First-principles data

DD-RSH-CAM run on MgSn5Te6 (C2/m), Te vacancy, site 8j at 0.24 0.16 0.24 (remark: further charges may be stable) finished: transition level above valence band (+2/0) = 0.07 eV, transition level below conduction band (+2/0) = 0.13 eV
r2SCAN with HSE06 band edges run on AgCuCdSiSe₄ (I-4), In on the Cd site finished: transition level above valence band (+1/0) = 1.26 eV, transition level below conduction band (+1/0) = 0.11 eV